Compound	System	Method	Remark	Result
α-cristobalite SiO2(101) surface with 4.9 single silanols/nm²	etch step (*O)3SiF + CHF3(g) → (*O)2SiF2 + *OCHF2 (CHF3 breaking the Si-O back bond), A_cell = 1.63 nm²	r2SCAN+rVV10	not checked against measurements	binding energy of the reactant to the surface (negative if bound) -0.39 eV; E(product) − E(separated reactants) 0.29 eV
surface-fluorinated monoclinic ZrO2(-111) (F coverage: 18.0 atoms/nm²)	ligand transfer F* + AlCl(CH3)2 → Cl* + AlF(CH3)2, which hands Cl to a top Zr atom (originally bonded to 5 F and 3 O), 1.33 nm² slab cell	r2SCAN+rVV10	not checked against measurements; the starting site has a lower form; the surface is metastable, as it has a lower form	initial-state adsorption energy E_ads (negative values indicate binding) -1.45 eV; final-state energy before desorption, relative to the separated reactants -1.42 eV; net reaction energy including product desorption, relative to the separated reactants, for the lowest-energy surface form found 0.19 eV
clean Si0.75Ge0.25(001)-(2×1), coherently strained to the Si lattice constant (−1.0%)	reaction PH3(g) → PH2* + H* (dissociative adsorption) at the two atoms of one dimer (bare Si and bare Si), in-plane supercell area 2.36 nm²	HSE06-D3(BJ)//r2SCAN+rVV10	not checked against measurements; one random arrangement of the alloy	binding energy before reaction (negative if bound) -1.53 eV; energy of the product relative to the separated reactants -2.35 eV
otherwise H-terminated Ge(001)-(2×1)	reaction SnH4(g) → SnH3* + H* (dissociative adsorption) at the two atoms of one dimer (bare Ge and bare Ge), in-plane supercell area 2.56 nm²	rev-vdW-DF2//r2SCAN+rVV10	not checked against measurements	binding energy before reaction (negative if bound) -0.45 eV; energy of the product relative to the separated reactants -1.67 eV
Cl-covered Si(111)	reaction SiH4(g) + Cl* → H* + SiH3Cl(g) (exchange with a surface group; the two bonds swap partners) at a surface Si atom, 1.15 nm² cell	HSE06-D3(BJ)//r2SCAN+rVV10	not checked against measurements	binding energy before reaction (negative if bound) -0.18 eV; reaction energy with both reactants and products at infinite separation 0.00 eV; product-complex energy relative to the separated reactants (products adsorbed, not yet desorbed) -0.31 eV; ΔE_des of the gaseous product 0.30 eV
clean alpha-Al2O3 (0001)	reaction AlCl3 → AlCl2* + Cl* (dissociative adsorption), in-plane supercell area 1.37 nm²	rev-vdW-DF2//r2SCAN+rVV10	not checked against measurements	binding energy before reaction (negative if bound) -5.29 eV
bare amorphous HfO2 surface	etch step *HfF3 + HF(g) → *HfF3-F + H (on 1 O) (HF splitting its H-F bond; once the site has reacted with 3 HF), 1.19 nm² slab cell	ωB97M-V//r2SCAN+rVV10	not checked against measurements; one patch of a glass that a learned potential made	initial-state adsorption energy E_ads (negative values indicate binding) -1.25 eV
InP(110) (clean surface)	reaction PH2C(CH3)3(g) → PHC(CH3)3* + H* (dissociative adsorption; PHC(CH3)3 goes to the In atom and H to the P atom) at two bonded surface atoms (bare In and bare P), A_cell = 1.47 nm²	rev-vdW-DF2//r2SCAN+rVV10	not checked against measurements	initial-state adsorption energy ΔE_ads (negative if energetically favourable) -1.04 eV; energy of reaction from isolated reactants to product -0.81 eV
otherwise H-terminated Si(001)-(2×1)	reaction AsH3(g) → AsH2* + H* (dissociative adsorption) at the two atoms of one dimer (bare Ge and bare Ge), in-plane supercell area 2.36 nm²	ωB97M-V//r2SCAN+rVV10 with a CCSD(T) cluster correction	not checked against measurements	binding energy before reaction (negative if bound) -0.77 eV; energy of the product relative to the separated reactants -2.11 eV
bare Ge(001)-2×1 surface	reaction PH3(g) → PH2* + H* (dissociative adsorption; PH2 goes to the Ga atom and H to the Ge atom) at the two atoms of one dimer (bare Ge and bare Ga), in-plane supercell area 2.56 nm²	HSE06-D3(BJ)//r2SCAN+rVV10	not checked against measurements; the adsorbed state is at another site	binding energy before reaction (negative if bound) -1.14 eV
Si3N4 (amorphous, surface NH2: 4.3 nm⁻², surface NH: 4.3 nm⁻²)	etch step (*N)3Si(NH2) + H2O(g) → (*N)2Si(NH2)(OH) + *NH (H2O breaking the Si-N back bond), at the silicon atom originally bound to nitrogen at 1.73, 1.73, 1.79 and 1.79 Å, with the 1.79 Å bond being cleaved, 1.16 nm² slab model	rev-vdW-DF2//r2SCAN+rVV10	not checked against measurements; one patch of a glass that a learned potential made; one site of one small amorphous model; the surface is metastable, as it has a lower form	binding energy of the reactant to the surface (negative if bound) -0.67 eV; reaction energy from separated reactants to product at the most favorable site found -1.47 eV
fluorinated rutile SnO2(110) surface with 4.7 terminal and 4.7 bridging F atoms per nm²	etch step *SnF + HCl(g) → *SnF-Cl + H (on 1 F) (HCl splitting its H-Cl bond), 1.29 nm² slab cell	RPBE//r2SCAN+rVV10	not checked against measurements; sensitive to the slab's thickness	initial-state adsorption energy E_ads (negative values indicate binding) 0.02 eV